Simulation summary

When an F atom (bonded to C; one of 7 alike) of intact adsorbed octafluorocyclobutane on bare (0001) surface of α-Al2O3 (adsorbed at a surface density of 0.73 × 10¹⁴ per cm²) is calculated with r2SCAN on r2SCAN+rVV10 geometries (remark: less sure, as electrons probably drifted into a level that the hole pulls down), the Bader charge of F with the core hole (hole charge included) is 0.08 e and the Bader electron gain ΔN of the adsorbate in response to core ionization (overestimates the transferred charge) is 0.08.